Simulation summary

- ordered Hg₀.₅Mg₀.₅Se₀.₂₅Te₀.₇₅ (P3m1): DFT-r2SCAN density 5.705 g/cm³, mean distance to the nearest neighbour 2.757 Å, lattice constant a 4.545 Å, lattice constant c 14.83 Å, mean distance from the Mg site to its 4 nearest neighbours 2.788 Å
- Sc₅In₄Tl (P4/mmm): DFT-r2SCAN density 6.560 g/cm³, mean distance to the nearest neighbour 3.125 Å, lattice constant a 3.249 Å, lattice constant c 21.30 Å, mean distance from the Tl site to its 12 nearest neighbours 3.190 Å
- In3S4 (R-3m): r2SCAN+rVV10 density 5.043 g/cm³, mean distance to the nearest neighbour 2.601 Å, lattice constant a 3.845 Å, lattice constant c 36.47 Å, mean distance from the In site to its 6 nearest neighbours 2.706 Å
- IrRhPb4 (P4/mmm): DFT-r2SCAN density 12.81 g/cm³, mean distance to the nearest neighbour 2.869 Å, lattice constant a 4.683 Å, lattice constant c 6.645 Å, mean distance from the Pb site to its 4 nearest neighbours 2.871 Å
- Pt₃RuNi₄ (Pmm2): DFT-PBEsol density 15.09 g/cm³, mean distance to the nearest neighbour 2.509 Å, lattice constant a 2.651 Å, lattice constant b 3.627 Å, lattice constant c 10.54 Å, mean distance from the Ru site to its 12 nearest neighbours 2.640 Å
- Li2ScAlO4 (R-3m): DFT-r2SCAN density 2.786 g/cm³, mean distance to the nearest neighbour 1.831 Å, lattice constant a 3.037 Å, lattice constant c 67.05 Å, mean distance from the Li site to its 2 nearest neighbours 1.764 Å
- TiFe4Ir (F-43m), +2.4% uniaxial strain along [001]: DFT-PBEsol density 10.72 g/cm³, mean distance to the nearest neighbour 2.438 Å, shortest distance from Ir to its first shell of neighbours 2.717 Å, longest distance from Ir to its first shell of neighbours 2.858 Å, mean transverse strain -0.755 %
- MnCu₃Te₄ (P4̄3m): DFT-PBEsol density 6.632 g/cm³, mean distance to the nearest neighbour 2.531 Å, lattice constant a 5.742 Å, mean distance from the Cu site to its first shell of neighbours 2.572 Å
- HfZrSeO5 (Pm): r2SCAN+D3(BJ) density 6.721 g/cm³, mean distance to the nearest neighbour 1.923 Å, lattice constant a 4.051 Å, lattice constant b 3.283 Å, lattice constant c 7.996 Å, β of the conventional cell 95.22 °
- LaAu₇O₁₂ (Im3̄): DFT-r2SCAN density 11.21 g/cm³, mean distance to the nearest neighbour 2.095 Å, lattice constant a 7.970 Å, mean distance from the Au site to its first shell of neighbours 2.113 Å
- Au₂InBi₃ (P4/mmm): DFT-r2SCAN density 12.17 g/cm³, mean distance to the nearest neighbour 3.175 Å, lattice constant a 3.488 Å, lattice constant c 12.73 Å, mean distance from the Au site to its 14 nearest neighbours 3.383 Å
- ordered YGa₀.₅Al₀.₅N₂ (C2/m): DFT-r2SCAN density 5.870 g/cm³, mean distance to the nearest neighbour 2.211 Å, lattice constant a 10.44 Å, lattice constant b 3.245 Å, lattice constant c 5.615 Å, β of the conventional cell 100.5 °
- S₇O₆F₃₀ (R3̄): r2SCAN+rVV10 density 3.114 g/cm³, mean distance to the nearest neighbour 1.591 Å, lattice constant a 8.158 Å, lattice constant c 24.71 Å, mean distance from the S site to its 6 nearest neighbours 1.606 Å
- Pb3Hg2S4Te (Imm2): DFT-HSE06 density 6.324 g/cm³, mean distance to the nearest neighbour 2.720 Å, lattice constant a 4.405 Å, lattice constant b 4.668 Å, lattice constant c 32.66 Å, mean distance from the Pb site to its 4 nearest neighbours 2.894 Å
- ordered Al₀.₇₅Ga₀.₂₅N (Pm3̄m): DFT-r2SCAN density 5.025 g/cm³, mean distance to the nearest neighbour 2.044 Å, lattice constant a 4.088 Å, mean distance from the Ga site to its 6 nearest neighbours 2.044 Å
- MnFeCo₃Ni₂Pd (C2/m): DFT-r2SCAN density 8.912 g/cm³, mean distance to the nearest neighbour 2.522 Å, lattice constant a 7.357 Å, lattice constant b 7.073 Å, lattice constant c 7.324 Å, β of the conventional cell 90.16 °
- W₂ReS₆ (P6̄m2): r2SCAN+D3(BJ) density 7.454 g/cm³, mean distance to the nearest neighbour 2.398 Å, lattice constant a 3.182 Å, lattice constant c 18.96 Å, mean distance from the Re site to its 6 nearest neighbours 2.379 Å
- Bi3CuSiSe7 (P63): DFT-PBEsol density 7.173 g/cm³, mean distance to the nearest neighbour 2.459 Å, lattice constant a 10.64 Å, lattice constant c 5.998 Å, mean distance from the Bi site to its 9 nearest neighbours 3.133 Å
- CdO (Fm-3m), -2% biaxial strain in the (001) plane: DFT-r2SCAN density 8.341 g/cm³, mean distance to the nearest neighbour 2.306 Å, shortest distance from O to its first shell of neighbours 2.306 Å, longest distance from O to its first shell of neighbours 2.404 Å, strain normal to the (001) plane 2.165 % [expt.: unstrained CdO (cubic, Fm-3m): density = 8150 kg/m³, or 8.15 g/cm³ (298 K)]
- In₄CuO₇ (C2/m), 16 GPa: DFT-r2SCAN density 8.016 g/cm³, mean distance to the nearest neighbour 2.014 Å, shortest distance from In to its first shell of neighbours 2.076 Å, longest distance from In to its first shell of neighbours 2.514 Å, change in volume -19.41 %
- Nb₄Re (I4/m): DFT-r2SCAN density 10.78 g/cm³, mean distance to the nearest neighbour 2.776 Å, lattice constant a 7.304 Å, lattice constant c 3.223 Å, mean distance from the Nb site to its 14 nearest neighbours 3.007 Å
- Co₃Ni₄ (C2/m): DFT-r2SCAN density 9.194 g/cm³, mean distance to the nearest neighbour 2.438 Å, lattice constant a 7.878 Å, lattice constant b 3.534 Å, lattice constant c 5.368 Å, β of the conventional cell 95.92 °
- Ag₂CdGeS₃Te (Cm): DFT-HSE06 density 5.140 g/cm³, mean distance to the nearest neighbour 2.401 Å, lattice constant a 8.333 Å, lattice constant b 8.062 Å, lattice constant c 7.245 Å, β of the conventional cell 124.0 °
- ordered Ta₀.₅Nb₀.₅VGe₀.₅Si₀.₅ (Pm): DFT-r2SCAN density 8.838 g/cm³, mean distance to the nearest neighbour 2.560 Å, lattice constant a 7.055 Å, lattice constant b 3.561 Å, lattice constant c 7.126 Å, β of the conventional cell 90.01 °